Computed values

compound	space group	system	method	V/N [A^3/atom]
CaSr3O4	No. 221	uniaxial strain ε = +1% along [001]	mBEEF	16.9
In3GaAl2N6	P3m1	+1.2% biaxial strain in the (0001) plane	HSE06	13.3
SrMn2Sb2	I4/mmm	at 0.5 GPa	PBEsol	23.5
Cs4Ag2TaNbSe8	F222	-	r2SCAN	36.2
Zn3Hg2Se4Te	No. 160	+1% biaxial strain parallel to (0001)	Hartree-Fock	29.4
AlSe (aluminum monoselenide)	No. 58	-	PET-MAD-S 1.6 (machine-learned potential)	26.4
Nb2Li2Se3S	No. 156	-	r2SCAN	17.6
SnCdAu2S4	No. 121	-	PBEsol	23.6
Ga11Al	No. 8	-	PBEsol	21.7
Mg5S4Te	No. 119	-	HISS	24.4
PtNi2Ga3	P4/mmm	-	r2SCAN+rVV10	12.7
Cs2SrSn2S4	C2/m	-	r2SCAN	32.6
LiKS	No. 194	-	MACE-MPA-0 (machine-learned potential)	23.4
NbTi2Si2	No. 127	uniaxial strain ε = +3% along [110]	PBEsol	15.2
Ni2YbSi2	No. 139	-0.75% biaxial strain parallel to (100)	r2SCAN	14.5
ZnCu2I4	No. 121	-	r2SCAN	31.4